First-principles data

monoclinic Rb4Zr6CCl18 (#12), (001)-oriented surface, outermost layer Rb2Cl6, subsurface 3 Zr, from the bulk band edges | r2SCAN+rVV10 | EA 3.6 eV
Ag2MgInF7 weberite, (013)-oriented surface, outermost layer 3 F, subsurface Ag3In, from the bulk band edges | r2SCAN meta-GGA | EA 4.5 eV
Ag2InGaS4 (I-4), (101) surface, ending in S over Ga, from the bulk band edges | HSE06 hybrid DFT | EA 4.7 eV
alpha-zinc metaphosphate, (110)-oriented surface, outermost layer O, subsurface P, from the bulk band edges | HSE06 hybrid DFT | EA 4.4 eV
rhombohedral Ba2CaB6O12 (#167), (10-14)-oriented surface, outermost layer O (out of BaO), subsurface Ba (out of BaO) and B, from the bulk band edges | r2SCAN meta-GGA | EA 1.4 eV
trigonal Mg3Ta6O11 (#164), (10-10)-oriented surface, outermost layer a half layer of O, subsurface MgO, from the bulk band edges | r2SCAN meta-GGA | EA 3.2 eV
cubic Zn4P6N12S (#217), (100)-oriented surface, outermost layer a half layer of P, subsurface 2 Zn, from the bulk band edges | r2SCAN meta-GGA | EA 1.9 eV
gamma-magnesium orthogermanate, (110)-oriented surface, outermost layer a half layer of MgO2, subsurface MgGeO2, from the bulk band edges | r2SCAN meta-GGA | EA 3.8 eV
La3AlCrS7 (P21), (100) surface, ending in La over LaS2, from the bulk band edges | HSE06 hybrid DFT | EA 1.7 eV
CaCrF5 (C2/c), (11-2) surface, ending in F over F, F and Ca2Cr2F4, from the bulk band edges | HSE06 hybrid DFT | EA 3.4 eV
C3H5LiO4 (P21/c), (11-2) surface, ending in H (out of Li2H5CO) over Li2H4CO (out of Li2H5CO) and HO3, from the bulk band edges | r2SCAN+rVV10 | EA 1.2 eV
BaCaAg2As2 (P-3m1), (10-11) surface, ending in half a plane of Ca over Ag, from the bulk band edges | HSE06 hybrid DFT | EA 2.0 eV
MnOF2 (P21/c), (100) surface, ending in O over O, from the bulk band edges | r2SCAN meta-GGA | EA 5.8 eV
trigonal CaCrTeO6 (#163), (0001)-oriented surface, outermost layer a half layer of Ca, subsurface 3 O, from the bulk band edges | r2SCAN meta-GGA | EA 3.7 eV
tetragonal BeCdSi2P4 (#82), (001)-oriented surface, outermost layer a half layer of CdSi, subsurface 2 P, from the bulk band edges | r2SCAN meta-GGA | EA 3.2 eV
tetragonal GeSi3 (#115), (101)-oriented surface, outermost layer a half layer of Si, subsurface GeSi, from the bulk band edges | HSE06 hybrid DFT | EA 4.5 eV
Zr6O11 (Pmm2), (100) surface, ending in Zr3O6 over Zr3O5, from the bulk band edges | r2SCAN meta-GGA | EA 2.3 eV
monoclinic Zn2Ge2AsP3 (#5), (001)-oriented surface, outermost layer a half layer of As, subsurface Zn, from the bulk band edges | r2SCAN meta-GGA | EA 3.4 eV
AgCuZnSiTe4 (I-4), (001) surface, ending in Cu (out of AgCu) over 2 Te, from the bulk band edges | r2SCAN+rVV10 | EA 4.1 eV
MgZnMnF6 (P-31c), (10-11) surface, ending in F over F, Mn and Zn, from the bulk band edges | HSE06 hybrid DFT | EA 2.3 eV
orthorhombic MgCd2Se2S (#36), (110)-oriented surface, outermost layer MgCdSeS, subsurface CdSe, from the bulk band edges | HSE06 hybrid DFT | EA 4.1 eV
triclinic CrVMoO7 (#2), (011)-oriented surface, outermost layer O, subsurface O, V and O, from the bulk band edges | HSE06 hybrid DFT | EA 5.5 eV
monoclinic diindium pentatelluride (#12), (20-1)-oriented surface, outermost layer Te, subsurface Te and In, from the bulk band edges | r2SCAN+rVV10 | EA 4.2 eV
tetragonal Zn2SnGeN4 (#82), (001)-oriented surface, outermost layer Sn (out of ZnSn), subsurface 2 N, from the bulk band edges | HSE06 hybrid DFT | EA 3.8 eV